First-principles data

[SevenNet-0 (machine-learned potential)] orthorhombic V4CrMo3 (Fmmm) (remark: doubtful: it relaxed to a cell whose proportions differ from the given one's by over 8%): lowest zone-center optical phonon frequency (negative if imaginary) = 56.82 cm^-1
[PET-OMat-S+D3(BJ) (machine-learned potential)] monoclinic Sb2O3 (P2_1/c), -3.6% biaxial strain in the (010) plane, other dimensions held: lowest zone-center optical phonon frequency (negative if imaginary) = 23.27 cm^-1
[DFT-PBEsol] hexagonal Nb4InC2Se (P-6m2): lowest zone-center optical phonon frequency (negative if imaginary) = 76.79 cm^-1, phonon resistivity ρph perpendicular to c at T = 300 K = 16.70 μΩ cm, c-axis electron-phonon resistivity at 300 K = 83.06 μΩ cm, dimensionless electron–phonon coupling λel-ph = 0.390, electronic mean free path at T = 300 K = 6.610 nm
[DFT-PBEsol] CaAu2GaAl (I-4m2): lowest zone-center optical phonon frequency (negative if imaginary) = 60.14 cm^-1, phonon resistivity ρph perpendicular to c at T = 300 K = 14.33 μΩ cm, c-axis electron-phonon resistivity at 300 K = 22.02 μΩ cm, dimensionless electron–phonon coupling λel-ph = 0.596, electronic mean free path at T = 300 K = 6.819 nm